First-principles data

- Cr$_{2}$Fe$_{6}$MoSi$_{3}$ (Immm): PBEsol average nearest-neighbor distance around Mo (CN = 8) 2.444 Å